Simulation summary

A Zn atom (with a share of the trapped electrons; neighbours O at 1.98, 2.20 and 2.23 Å; nearest metal Ga at 2.42 Å; 1.77 Å from the defect) at an O vacancy (charge 0; the missing O was bonded to 1 Ga and 2 Zn; nearest metals Ga at 1.4 Å, Zn at 1.8 Å, Ga at 2.9 Å, Zn at 3.1 Å and Ga at 3.8 Å) in a-InGaZnO4 at a low density of 5.53 g/cm³ was studied in LAK ΔSCF on r2SCAN geometries (remark: not checked against measurements; a learned potential made the glass), where its core-level Zn 2p binding-energy shift (relative to its element's mean in the defect-free film) equals 0.12 eV.